Calculated properties

monoclinic Zn9Ag2Ca in C2/m, monoclinic; HSE06; electronic density of states near the Fermi level (within about 0.4 eV): 0.185 states/eV per atom
WMoRh2Co4 in Amm2, neutral Rh-on-W antisite, 32-atom cell; PBEsol; electronic density of states near the Fermi level (within about 0.4 eV): 0.968 states/eV per atom; DOS spin polarization near EF: -1.14 %; M_tot per cell: 9.946 μ_B; maximum local spin moment: 0.826 μ_B
In4AlN3P2 in R3m; r2SCAN; electronic density of states near the Fermi level (within about 0.4 eV): 0.072 states/eV per atom
monoclinic AlInPSb in P21/m, monoclinic, neutral antisite In on the Al sublattice (InAl), periodic cell with 32 atoms; MS0; electronic density of states near the Fermi level (within about 0.4 eV): 0.288 states/eV per atom
cubic ZnPtHfMg in F-43m, cubic, Al atom occupying a Pt lattice site (AlPt), 25% Al doping; vdW-DF-C09; electronic density of states near the Fermi level (within about 0.4 eV): 0.339 states/eV per atom
rhombohedral Al2V5C3 in R-3m, rhombohedral, neutral C self-interstitial (C_i), periodic cell with 40 atoms; v2-sregTM; electronic density of states near the Fermi level (within about 0.4 eV): 0.531 states/eV per atom
rhombohedral Bi2InTe4 in R-3m, rhombohedral; HSE06+D3(BJ); electronic density of states near the Fermi level (within about 0.4 eV): 0.308 states/eV per atom
tetragonal Ag3Au12Mn in P4/mmm, tetragonal, neutral antisite Mn on the Au sublattice (MnAu) (site 3 of 5), periodic cell with 32 atoms; LDA; electronic density of states near the Fermi level (within about 0.4 eV): 0.355 states/eV per atom; DOS spin polarization near EF: -12.57 %; M_tot per cell: 12.89 μ_B; maximum local spin moment: 4.088 μ_B
orthorhombic Mo13Ti3 in Amm2, orthorhombic, vanadium atom occupying a Mo lattice site (site 6 of 7), 1 out of 26; r2SCAN; electronic density of states near the Fermi level (within about 0.4 eV): 0.639 states/eV per atom
B11 TiAu in P4/nmm, Zr substituting for Au, 6.25% Zr; HSEsol; electronic density of states near the Fermi level (within about 0.4 eV): 0.446 states/eV per atom
tetragonal Ti2HfScSb2 in I4mm, tetragonal; LDA; electronic density of states near the Fermi level (within about 0.4 eV): 0.876 states/eV per atom
monoclinic Al5NbTi4 in Cm, monoclinic; PBEsol; electronic density of states near the Fermi level (within about 0.4 eV): 0.774 states/eV per atom